DFT results

[LAK on r2SCAN geometries] amorphous gallium-zinc oxide (2:1 Ga:Zn), O atom (bonded to 1 Ga and 2 Zn; 3.12 Å from the defect) at interstitial H (charge +1; as a hydroxyl; nearest metals Ga at 2.4 Å, Zn at 2.5 Å, Zn at 2.5 Å, Ga at 2.7 Å and Ga at 2.8 Å) (remark: such values missed their lab check; a learned potential made the glass): ¹⁷O NMR quadrupolar coupling parameter C_Q = 5.39 MHz
[r2SCAN+rVV10//rev-vdW-DF2] the reaction Al(C2H5)2(Cp)* → Al(C2H5)(Cp)* + C2H5* on Al/Rh-terminated RhAl(110) (remark: the same calculation in rev-vdW-DF2 missed its lab check): Ea from the adsorbed reactant = 0.23 eV, transition-state energy relative to the gas-phase reactant = -2.78 eV
[ωB97M-V//r2SCAN+rVV10] amorphous form of AlOF, reaction Al(C2H5)2* + F* + C2H6(g) → Al(C2H5)3* + HF(g) at a top Al atom (originally bonded to 4 F and 2 O), restructured surface, 1.39 nm² supercell (remark: not checked against measurements; a state may be metastable; one site of one small amorphous model): ligand-uptake reaction energy = 4.42 eV
[DFT-HSE06] 4H-CSi, F interstitial complexed with a Si monovacancy, 4H polytype, charge state -1, S = 1, hexagonal Si site, approximately Cs symmetry: spin population summed over all C atoms = 1.84 electrons, spin population summed over all F atoms = 0.08 electrons, spin population summed over all Si atoms = 0.08 electrons
[HSE06 on r2SCAN geometries] Mo atom inserted into amorphous SiO2, defect charge +2, EF at mid-gap, mean over cells (lowest-energy site in each) (remark: not checked against measurements; a learned potential made the glass): solution energy relative to an isolated Mo atom = -0.95 eV
[DFT-r2SCAN] CdTe (F-43m), Lomer edge dislocation, Burgers vector 1/2⟨110⟩, line along ⟨110⟩, glide plane (001), lowest core structure found, dipole array with cores 23 Å apart (remark: not checked against measurements; the crystal between the cell's cores is strongly sheared): (ΔV/V_bulk)_min of the atomic Voronoi cells at the Te core = -7.5 %, max. ΔV/V_bulk of the atomic Voronoi cells at the Te core = 16.4 %
[PBE0-D3(BJ)//ωB97X-D3(BJ)] the gas-phase dissociation BH(OiPr) → B(OiPr) + H (remark: not checked against measurements): 0 K bond dissociation energy = 2.50 eV
[rev-vdW-DF2] elementary step cyclo[C(C(CH)(CH3))CHCHC(CH3)CHCH]* -> cyclo[C(C(C)(CH3))CHCHC(CH3)CHCH]* + H* on the Ru(0001) surface (remark: this method missed its lab check): Ea from the adsorbed reactant = 0.36 eV
[DFT-HSE06] Y-decorated O vacancy (2 adjacent Hf replaced with 2 Y) in the vicinity of the a-HfO2-on-a-InGaZnO4 interface, a-HfO2 side of interface 1, d = 0.0 Å (remark: one site in one model): net spin moment of the cell at charge 0 = 0.00 Bohr magnetons
[ωB97M-V//ωB97X-D3(BJ)] gas-phase dissociation Ir(MeCp)(CO)2⁻ → Ir(CO)2⁻ + MeCp (remark: not checked against measurements; far from the other functionals): dissociation energy at 0 K = 2.44 eV
[r2SCAN+rVV10] Si(111), with one H on each top Si atom, after adsorbing 1.7 HCl per nm², 1.15 nm² cell (remark: a rebuilt layer, which a real surface needn't reach): N_broken (back bonds, per cell) = 2
[LAK ΔSCF on r2SCAN geometries] reduced-density amorphous InGaZnO4 (ρ = 5.24 g cm⁻³), O atom (neighbours Ga at 1.87 Å (which has 4 O), Zn at 1.97 Å (3 O), In at 2.17 Å (5 O), Zn at 2.34 Å (3 O); 2.69 Å from the defect) at interstitial H (charge -1; as H on metal; nearest metals Zn at 1.6 Å, Zn at 1.8 Å, Zn at 3.3 Å, Ga at 3.4 Å and Ga at 3.7 Å) (remark: not checked against measurements; a learned potential made the glass; usually not the lowest form at this charge; without the cell's charged background, about 0.2 eV higher per unit of positive charge): ΔBE(O 1s) relative to the O mean in the defect-free film = -0.44 eV
[rev-vdW-DF2] AlCl3 on Mo(110) with one threefold-hollow O per two surface Mo atoms in a (2×1) arrangement, intact molecule, surface coverage 0.89 nm^-2 (remark: at best metastable, as a reacted form is lower in r2SCAN+rVV10): min. d(Al–O), adsorbate Al to surface O = 1.80 Å
[r2SCAN+rVV10] trigonally bonded (sp²) a-BN, reaction B-N + H2 → B-H + H-N of one molecule with one B-N bond, one bond selected for low ETS, r = 1.48 Å, CN(attacked B) = 3 N, CN(leaving N) = 3 B, θ(B–N–B) = 102° and 143° relative to the bond (remark: not checked against measurements; the glass is a bond-switching model): reactant complex energy with respect to the isolated molecule and the empty glass = -0.18 eV
[ωB97M-V/SMD//B3LYP-D4 with no outer waters] C4H6O5(aq), singlet, protonated at alcohol O and carboxyl O ×2; ligand, in any protonation state: L-malate: highest occupied orbital eigenvalue εH = -10.602 eV, energy of the lowest unoccupied molecular orbital (which may be diffuse) = 0.840 eV, solvation free energy (continuum model) = -75.2 kJ/mol, net dipole moment = 5.03 D
[scalar-relativistic r2SCAN] an isolated pair of neutral Cr and Mo atoms, lowest electronic state found, spin-unrestricted: Nα − Nβ at R = 0.7 Å = 0.00, Nα − Nβ at R = 0.8 Å = 0.00, Nα − Nβ at R = 0.9 Å = 0.00, Nα − Nβ at R = 1 Å = 0.00, Nα − Nβ at R = 1.1 Å = 0.00